1. Fm-3m Al(110) on a P-3m1 Mg3Sb2(10-11) substrate: r2SCAN+rVV10 shortest distance across 2.65 Å, interface dipole 0.911 eV
2. Im-3m W(110) on a P42/mnm ZnF2(100) substrate, coincidence cell 2: r2SCAN+rVV10 shortest distance across 2.12 Å, interface dipole -0.641 eV